Simulation summary

When LiCoPdF<sub>6</sub> (lithium cobalt palladium fluoride) (P4<sub>2</sub>nm) is calculated with a study of an altermagnet's splitting in HSE06 (with r²SCAN's k-mesh correction) (remark: from a coarse k-mesh), the average altermagnetic splitting ⟨ΔE⟩ from HSE06 is 0.045 eV.
We ran a study of an altermagnet's splitting in HSE06 (with r²SCAN+U's k-mesh correction) on kamiokite (Fe<sub>2</sub>Mo<sub>3</sub>O<sub>8</sub>) (remark: from a coarse k-mesh) and found that its average altermagnetic splitting ⟨ΔE⟩ from HSE06 is 0.002 eV.
We ran a test of r²SCAN's magnetic order (no splitting calculated) on NaOsSiO<sub>5</sub> (C2/c) and found that its average altermagnetic splitting ⟨ΔE⟩ from HSE06 is 0.000 eV.
We ran a test of r²SCAN's magnetic order (no splitting calculated) on Li<sub>2</sub>RhO<sub>3</sub> (lithium rhodium oxide) (C2/m) and found that its average altermagnetic splitting ⟨ΔE⟩ from HSE06 is 0.000 eV.
We ran a test of r²SCAN+U+rVV10's magnetic order (no splitting calculated) on VF2 (P21212) and found that its average altermagnetic splitting ⟨ΔE⟩ from HSE06 is 0.000 eV.
When Sr<sub>3</sub>OsO<sub>6</sub> (strontium osmium oxide) (P2<sub>1</sub>/c) is calculated with a test of r²SCAN's magnetic order (no splitting calculated), the average altermagnetic splitting ⟨ΔE⟩ from HSE06 is 0.000 eV.
When CsCrF3 (Cc) is calculated with a study of an altermagnet's splitting in HSE06 (with r²SCAN+rVV10's k-mesh correction) (remark: from a coarse k-mesh), the average altermagnetic splitting ⟨ΔE⟩ from HSE06 is 0.039 eV.
We ran a test of r²SCAN+rVV10's magnetic order (no splitting calculated) on TiBr2F (P42/mmc) and found that its average altermagnetic splitting ⟨ΔE⟩ from HSE06 is 0.000 eV.
When CuNi(TeO<sub>3</sub>)<sub>2</sub> (P2<sub>1</sub>/c) is calculated with a study of an altermagnet's splitting in HSE06 (with r²SCAN+U's k-mesh correction), the average altermagnetic splitting ⟨ΔE⟩ from HSE06 is 0.056 eV.
When VOBr<sub>2</sub> (Ama2) is calculated with a test of r²SCAN+U+rVV10's magnetic order (no splitting calculated), the average altermagnetic splitting ⟨ΔE⟩ from HSE06 is 0.000 eV.
When alpha-Co<sub>2</sub>SiO<sub>4</sub> is calculated with a study of an altermagnet's splitting in HSE06 (with r²SCAN+U's k-mesh correction) (remark: from a coarse k-mesh), the average altermagnetic splitting ⟨ΔE⟩ from HSE06 is 0.008 eV.
When Mn<sub>2</sub>O(PO<sub>4</sub>) (C2/c) is calculated with a study of an altermagnet's splitting in HSE06 (with r²SCAN+U's k-mesh correction) (remark: from a coarse k-mesh), the average altermagnetic splitting ⟨ΔE⟩ from HSE06 is 0.068 eV.
We ran a test of r²SCAN+U's magnetic order (no splitting calculated) on FeF<sub>3</sub> (iron fluoride) (Cmcm) and found that its average altermagnetic splitting ⟨ΔE⟩ from HSE06 is 0.000 eV.
We ran a test of r²SCAN+U's magnetic order (no splitting calculated) on BaNi<sub>2</sub>(AsO<sub>4</sub>)<sub>2</sub> (R-3) and found that its average altermagnetic splitting ⟨ΔE⟩ from HSE06 is 0.000 eV.
We ran a test of r²SCAN's magnetic order (no splitting calculated) on CuMnGaO4 (C2/c) and found that its average altermagnetic splitting ⟨ΔE⟩ from HSE06 is 0.000 eV.
When CoMnF<sub>6</sub> (cobalt manganese fluoride) (C2/c) is calculated with a study of an altermagnet's splitting in HSE06 (with r²SCAN+U's k-mesh correction), the average altermagnetic splitting ⟨ΔE⟩ from HSE06 is 0.152 eV.
We ran a study of an altermagnet's splitting in HSE06 (with r²SCAN's k-mesh correction) on TlCuMnS2 (Cc) (remark: from a coarse k-mesh) and found that its average altermagnetic splitting ⟨ΔE⟩ from HSE06 is 0.084 eV.
When CuFeO(AsO<sub>4</sub>) (Pnnm) is calculated with a test of r²SCAN's magnetic order (no splitting calculated), the average altermagnetic splitting ⟨ΔE⟩ from HSE06 is 0.000 eV.
When Fe<sub>3</sub>SbAs<sub>2</sub>O<sub>12</sub> (I4<sub>1</sub>md) is calculated with a study of an altermagnet's splitting in HSE06 (with r²SCAN+U's k-mesh correction) (remark: from a coarse k-mesh), the average altermagnetic splitting ⟨ΔE⟩ from HSE06 is 0.152 eV.
When K2CrO3 (Cmc21) is calculated with a test of r²SCAN's magnetic order (no splitting calculated), the average altermagnetic splitting ⟨ΔE⟩ from HSE06 is 0.000 eV.
When CoLi2OSe (I4/mmm) is calculated with a study of an altermagnet's splitting in HSE06 (with r²SCAN's k-mesh correction), the average altermagnetic splitting ⟨ΔE⟩ from HSE06 is 0.041 eV.
When InVCl<sub>3</sub> (indium vanadium chloride) (Imma) is calculated with a study of an altermagnet's splitting in HSE06 (with r²SCAN+U+rVV10's k-mesh correction) (remark: from a coarse k-mesh), the average altermagnetic splitting ⟨ΔE⟩ from HSE06 is 0.022 eV.
We ran a study of an altermagnet's splitting in HSE06 (with r²SCAN+U+rVV10's k-mesh correction) on MnFeBr<sub>4</sub> (manganese iron bromide) (P2<sub>1</sub>2<sub>1</sub>2) (remark: from a coarse k-mesh) and found that its average altermagnetic splitting ⟨ΔE⟩ from HSE06 is 0.067 eV.
We ran a test of r²SCAN's magnetic order (no splitting calculated) on Li<sub>2</sub>MnOS (Pmma) and found that its average altermagnetic splitting ⟨ΔE⟩ from HSE06 is 0.000 eV.
We ran a study of an altermagnet's splitting in HSE06 (with r²SCAN+U's k-mesh correction) on Ni<sub>2</sub>CoF<sub>6</sub> (nickel cobalt fluoride) (P4<sub>2</sub>/mnm) (remark: from a coarse k-mesh) and found that its average altermagnetic splitting ⟨ΔE⟩ from HSE06 is 0.037 eV.
When Mo<sub>2</sub>O<sub>5</sub> (molybdenum oxide) (C2/c) is calculated with a study of an altermagnet's splitting in HSE06 (with r²SCAN+U's k-mesh correction) (remark: from a coarse k-mesh), the average altermagnetic splitting ⟨ΔE⟩ from HSE06 is 0.285 eV.
When BaLa<sub>3</sub>Cr<sub>3</sub>TiO<sub>12</sub> (Pmmm) is calculated with a test of r²SCAN+U's magnetic order (no splitting calculated), the average altermagnetic splitting ⟨ΔE⟩ from HSE06 is 0.000 eV.
When MnFe2O2F4 (Pbcn) is calculated with a study of an altermagnet's splitting in HSE06 (with r²SCAN+U's k-mesh correction) (remark: from a coarse k-mesh), the average altermagnetic splitting ⟨ΔE⟩ from HSE06 is 0.003 eV.
We ran a test of r²SCAN+U's magnetic order (no splitting calculated) on NiNbO<sub>3</sub>F (Cc) and found that its average altermagnetic splitting ⟨ΔE⟩ from HSE06 is 0.000 eV.
We ran a study of an altermagnet's splitting in HSE06 (with r²SCAN+U+rVV10's k-mesh correction) on CoBrCl (I2<sub>1</sub>2<sub>1</sub>2<sub>1</sub>) and found that its average altermagnetic splitting ⟨ΔE⟩ from HSE06 is 0.072 eV.
We ran a study of an altermagnet's splitting in HSE06 (with r²SCAN+rVV10's k-mesh correction) on NaFeO<sub>2</sub> (sodium iron oxide) (Pna2<sub>1</sub>) (remark: from a coarse k-mesh) and found that its average altermagnetic splitting ⟨ΔE⟩ from HSE06 is 0.020 eV.
We ran a study of an altermagnet's splitting in HSE06 (with r²SCAN's k-mesh correction) on Mn<sub>2</sub>OSe (P-4m2) and found that its average altermagnetic splitting ⟨ΔE⟩ from HSE06 is 0.463 eV.